Simulation summary

At the TASK level, N_O near the SiO$_2$/Si$_3$N$_4$ interface (interface 2, depth 0.3 Å into a-SiO$_2$, 2 silicon neighbors) (remark: one site in one model; one charge is only metastable; the same calculation in HSE06 missed its lab check) shows a +1/0 trap level above the valence band edge of amorphous Si$_3$N$_4$ of -2.18 eV.